Computed values

We ran r2SCAN on NiAl (CsCl structure) Σ3 (111)[1-10] STGB containing S substituted for Al (7.04 solute atoms per nm²) (remark: the solute changed the boundary's structure) and found that its shortest S-Ni distance is 2.14 Å, its shortest S-Al distance is 2.41 Å, its Bader charge of the S solute is -1.14 e and its expansion normal to the boundary, relative to the clean one is 0.45 Å.